## clean TiN(100) surface, reaction SiH3(NSi2H6) → SiH2(NSi2H6)* + H* at a full inhibitor layer of aniline (bound by aniline → C6H6N* + ½ H2; 4.5 per nm²), in-plane cell area 1.78 nm², pressure of the gas 10 Pa
transition-state theory on optB88-vdW//r2SCAN+rVV10 results
remark: not checked against measurements; with estimated vibrations
log10 of the reverse rate constant in s⁻¹ (250 °C): 13.0
log10 of the reaction probability per collision (250 °C): -22.0

## non-crystalline HfO$_{2}$ (OH coverage 6.7 nm⁻²) carrying the Ru(chd)(CO)$_{2}$* fragment of Ru(chd)(CO)$_{3}$ → Ru(chd)(CO)$_{2}$* + CO, reaction Ru(chd)(CO)2* + H2 → RuH(CO)2(chd·H)* (and then RuC8H10O2 leaves to the gas), in-plane cell area 1.19 nm², pressure of the gas 10 Pa
transition-state theory on rev-vdW-DF2//r2SCAN+rVV10 results
remark: not checked against measurements; a higher saddle may lie on the way; a lower path may exist; one patch of a glass that a learned potential made
log10 of the rate constant of the reaction from the adsorbed state in s⁻¹ (250 °C): 5.1

## W(110) with a (2×1) array of threefold-coordinated O adatoms at a coverage of 0.5 ML, reaction MoO2Cl2 → MoO2Cl* + Cl* at a full inhibitor layer of aniline (bound by aniline → C6H6N* + ½ H2; 3.5 per nm²), surface cell area 1.70 nm²
optB88-vdW//r2SCAN+rVV10 results
remark: not checked against measurements
reaction energy (from the separated reactants to the adsorbed products): 0.29 eV

## amorphous SiO2 with 4.1 OH per nm², reaction Mo(CO)6 → Mo(CO)5* + CO at a full inhibitor layer of octylphosphonic acid (bound by OctPO3H2 + OH* → PC8H18O3* + H2O; 4.1 per nm²), less one molecule per cell,, 1.45 nm² cell
r2SCAN+rVV10 results
remark: not checked against measurements; an unconfirmed saddle; one patch of a glass that a learned potential made; the reference layer relaxed to a lower form; the slab has a lower form
transition-state energy (relative to the separated reactants): 1.46 eV
activation barrier (from the adsorbed state): 1.94 eV
shift of the transition-state energy by the inhibitor (inhibited less uninhibited surface, each at its best site): 1.09 eV